DFT results

the reaction Ru(dmpd)2* → Ru(CH3C(CH)CHC(CH2)CH3)(dmpd)* + H* on Ru(0001) precovered with 0.6 dmpd per nm² (1.59 nm² cell, dmpd: 2,4-dimethylpentadienyl) was studied in rev-vdW-DF2, where its carbon-hydrogen distance in the activated complex (bond being broken) equals 1.54 Å, its ν‡ (magnitude of the imaginary frequency, fixed slab) equals 774 cm⁻¹, its transition-state net Bader charge of the adsorbate equals -0.34 e and its ZPVE correction to the forward barrier height equals -0.14 eV.
Within rev-vdW-DF2, the reaction Co(iPr-amd)2* → Co(CH3CH(CH3)NC(CH3)NC(CH3)CH3)(iPr-amd)* + H* on Co/Si-terminated CoSi(100) precovered with 1.9 N(CH3)2 per nm² (1.56 nm² cell, iPr-amd: N,N'-diisopropylacetamidinate) (remark: the barrier may be far too high, as the path may not begin at the reactant's lowest pose) is found to have a carbon-hydrogen distance in the activated complex (bond being broken) of 1.51 Å, a ν‡ (magnitude of the imaginary frequency, fixed slab) of 776 cm⁻¹, a transition-state net Bader charge of the adsorbate of -1.64 e and a ZPVE correction to the forward barrier height of -0.17 eV.
Within rev-vdW-DF2, the reaction CH3C(CH2)CH2* → tmm* + H* on Al/Cu-terminated η2-CuAl(001) (axes b < c < a) (tmm: trimethylenemethane) (remark: the barrier may be too low, as DFT didn't follow the whole path) is found to have a carbon-hydrogen distance in the activated complex (bond being broken) of 1.80 Å, a ν‡ (magnitude of the imaginary frequency, fixed slab) of 469 cm⁻¹, a transition-state net Bader charge of the adsorbate of -1.48 e and a ZPVE correction to the forward barrier height of -0.19 eV.
Within rev-vdW-DF2, the reaction Rh(CH2CHCHCH2)(Cp)* + O* → Rh(cyclo[CCHCHCHCH])(CH2CHCHCH2)* + OH* on Rh(211) precovered with 7.9 O per nm² (A = 1.78 nm²) (remark: the barrier may be too high, as the path starts above the reactants' lowest state; the surface itself rearranges; the layer rearranges into a higher form than its reference, and a lower one may exist) is found to have a carbon-hydrogen distance in the activated complex (bond being broken) of 1.25 Å, a hydrogen-oxygen distance in the activated complex (bond being formed) of 1.33 Å, a ν‡ (magnitude of the imaginary frequency, fixed slab) of 977 cm⁻¹, a transition-state net Bader charge of the adsorbate of -0.20 e and a ZPVE correction to the forward barrier height of -0.12 eV.
Within rev-vdW-DF2, surface decomposition of CH3N(CH3)CH2CHNCH3* to CH3N(CH3)CH2CHNCH2* + H* on the Al termination of NiAl(100) is found to have a carbon-hydrogen distance in the activated complex (bond being broken) of 1.75 Å, a ν‡ (magnitude of the imaginary frequency, fixed slab) of 419 cm⁻¹, a transition-state net Bader charge of the adsorbate of -1.77 e and a ZPVE correction to the forward barrier height of -0.15 eV.
Within rev-vdW-DF2, the reaction Ir(EtCp)(CO)2* → Ir(cyclo[C(CHCH3)CHCHCHCH])(CO)2* + H* on Ir(111) precovered with 7.4 O per nm² (1.61 nm² cell) is found to have a carbon-hydrogen distance in the activated complex (bond being broken) of 1.55 Å, a ν‡ (magnitude of the imaginary frequency, fixed slab) of 878 cm⁻¹, a transition-state net Bader charge of the adsorbate of 0.22 e and a ZPVE correction to the forward barrier height of -0.16 eV.
Within rev-vdW-DF2, the reaction CH3CCHC* → CH2CCHC* + H* on Al/Cu-terminated θ-CuAl2(101) is found to have a carbon-hydrogen distance in the activated complex (bond being broken) of 1.69 Å, a ν‡ (magnitude of the imaginary frequency, fixed slab) of 1049 cm⁻¹, a transition-state net Bader charge of the adsorbate of -2.88 e and a ZPVE correction to the forward barrier height of -0.17 eV.
the reaction Mo((CH3)3CN)2Cl2* + O* → Mo(CH3C(CH2)(CH3)N)((CH3)3CN)Cl2* + OH* on Mo(110) precovered with 9.1 O per nm² (A = 1.75 nm²) was studied in rev-vdW-DF2, where its carbon-hydrogen distance in the activated complex (bond being broken) equals 1.48 Å, its hydrogen-oxygen distance in the activated complex (bond being formed) equals 1.18 Å, its ν‡ (magnitude of the imaginary frequency, fixed slab) equals 1186 cm⁻¹, its transition-state net Bader charge of the adsorbate equals -2.25 e and its ZPVE correction to the forward barrier height equals -0.13 eV.
the reaction Ti(C6H6)* → Ti(cyclo[CCHCHCHCHCH])* + H* on Si/Ti-terminated C54-TiSi2(131) (axes a < b < c) was studied in rev-vdW-DF2, where its carbon-hydrogen distance in the activated complex (bond being broken) equals 1.75 Å, its ν‡ (magnitude of the imaginary frequency, fixed slab) equals 985 cm⁻¹, its transition-state net Bader charge of the adsorbate equals 0.20 e and its ZPVE correction to the forward barrier height equals -0.15 eV.
Within rev-vdW-DF2, CH2C(CH)N(ads) → CHC(CH)N(ads) + H(ads) on CoSi2(110) with mixed Co/Si termination is found to have a carbon-hydrogen distance in the activated complex (bond being broken) of 1.82 Å, a ν‡ (magnitude of the imaginary frequency, fixed slab) of 630 cm⁻¹, a transition-state net Bader charge of the adsorbate of -2.73 e and a ZPVE correction to the forward barrier height of -0.14 eV.
Within rev-vdW-DF2, the dissociation of HCN* into CN* and H* on the Si-terminated Mo3Si(110) surface precovered with 17.7 Si atoms/nm² (A = 1.35 nm²) (remark: the surface itself rearranges; the search may have missed a lower arrangement of the layer; the saddle is mainly another motion than the bond's breaking) is found to have a carbon-hydrogen distance in the activated complex (bond being broken) of 1.10 Å, a ν‡ (magnitude of the imaginary frequency, fixed slab) of 454 cm⁻¹, a transition-state net Bader charge of the adsorbate of -0.42 e and a ZPVE correction to the forward barrier height of -0.10 eV.
CHCHCHC* → CCHCHC* + H* on the Si-terminated (10-11) surface of hexagonal MoSi2 was studied in rev-vdW-DF2 (remark: the surface itself rearranges; a much lower path may exist), where its carbon-hydrogen distance in the activated complex (bond being broken) equals 1.44 Å, its ν‡ (magnitude of the imaginary frequency, fixed slab) equals 789 cm⁻¹, its transition-state net Bader charge of the adsorbate equals -2.84 e and its ZPVE correction to the forward barrier height equals -0.18 eV.
Within rev-vdW-DF2, CH3C(CH2)NCHCH* → CH2C(CH2)NCHCH* + H* on the Ni/Si-terminated NiSi(010) surface (lattice parameters b < a < c) is found to have a carbon-hydrogen distance in the activated complex (bond being broken) of 1.64 Å, a ν‡ (magnitude of the imaginary frequency, fixed slab) of 736 cm⁻¹, a transition-state net Bader charge of the adsorbate of -1.91 e and a ZPVE correction to the forward barrier height of -0.17 eV.
CH3NCH(ads) → CH2NCH(ads) + H(ads) on Si-terminated IrSi(011), axes b < a < c, at an Si precoverage of 7.6 nm⁻² (A = 1.57 nm²) was studied in rev-vdW-DF2 (remark: the surface itself rearranges), where its carbon-hydrogen distance in the activated complex (bond being broken) equals 1.54 Å, its ν‡ (magnitude of the imaginary frequency, fixed slab) equals 1049 cm⁻¹, its transition-state net Bader charge of the adsorbate equals -1.87 e and its ZPVE correction to the forward barrier height equals -0.15 eV.
the H-elimination step cyclo[CH2CH2CH2CH2CHCH]* → cyclo[CH2CH2CH2CHCHCH]* + H* on an Pt(111) slab was studied in rev-vdW-DF2, where its carbon-hydrogen distance in the activated complex (bond being broken) equals 1.54 Å, its ν‡ (magnitude of the imaginary frequency, fixed slab) equals 746 cm⁻¹, its transition-state net Bader charge of the adsorbate equals 0.25 e and its ZPVE correction to the forward barrier height equals -0.17 eV.